DFT results

When B20 RhSn is calculated with r2SCAN, the shear modulus is 63 GPa and the Young's modulus E is 166 GPa.
We ran r2SCAN+rVV10 on scheelite-type lutetium vanadate(001) (I4_1/a, tetragonal) and found that its depth of the conduction band minimum below the vacuum level in semilocal DFT is 4.80 eV and its ionisation energy I at the semilocal level is 7.74 eV.
When the (10-1) surface of Li3AgZn (P21/m) is calculated with r2SCAN, the adsorption energy of the undissociated NH3 molecule with the r²SCAN meta-GGA is -0.67 eV.
When Y5W2O12 (C2/m, monoclinic) is calculated with r2SCAN, the shear modulus is 79 GPa and the Young's modulus E is 205 GPa.
When thiospinel NiRh2S4 is calculated with r2SCAN+rVV10 (remark: with most of the surface rearranged), the elongation of the Wulff shape is 1, the flatness of the crystal's equilibrium form is 1, the surface energy weighted by Wulff facet area fractions is 1.127 J/m^2, the 5 nm particle formation energy is -0.455 eV/atom and the Wadell sphericity of the Wulff polyhedron is 0.94.
We ran PBEsol on Hf4C3(10-17) (R-3m, rhombohedral) and found that its workfunction is 3.88 eV.
We ran r2SCAN+rVV10 on CaC2-type yttrium dicarbide and found that its bulk modulus K is 123 GPa.
We ran r2SCAN on MgCd7In16Br32(22-1) (C2/m, monoclinic) and found that its surface energy per unit area is 0.12 J/m^2.
When K3AlO3 (C2/m) is calculated with HSEsol, the heat of formation is -2.06 eV/atom.
We ran PBE0 on Zn7PdHf8F48 (R-3) (remark: the magnetic order is undecided) and found that its maximum magnetic moment on an individual atom is 1.51 Bohr magnetons and its saturation magnetic polarisation Js is 0.02 T.
We ran r2SCAN on 211 MAX phase Zr2AlC and found that its elongation of the Wulff shape is 1.15, its flatness of the crystal's equilibrium form is 1, its percentage of total facet area from the dominant form in the equilibrium morphology is 42 %, its surface energy weighted by Wulff facet area fractions is 1.866 J/m^2, its 5 nm particle formation energy is -0.485 eV/atom and its Wadell sphericity of the Wulff polyhedron is 0.94.
When CaI2 (calcium diiodide) (P-3m1, trigonal) is calculated with HSE06, the calculated smallest direct gap is 5.21 eV.
We ran r2SCAN on lead-tin yellow type I (Pb2SnO4) (P4_2/mbc, tetragonal) and found that its volumetric mass density is 8.06 g/cc, its ΔE vs. competing phases is -24 meV atom⁻¹ and its atomisation energy per atom is 4.43 eV/atom.
We ran r2SCAN+rVV10 on Ge3As2Te6 (R-3m, rhombohedral) and found that its volume is 27.2 A^3/atom.
When Ti6In2O(001) (C2/m, monoclinic) is calculated with r2SCAN, the workfunction is 4.36 eV.
We ran HSE06 on BaBS3 (P2_1/c, monoclinic) and found that its calculated smallest direct gap is 3.79 eV and its calculated band gap in the presence of spin-orbit coupling is 3.70 eV.